Compound	Symmetry	Functional	Cd-site bond length averaged over the 4 nearest neighbours [Å]
CdZn5SSe5	Pm	r2SCAN	2.592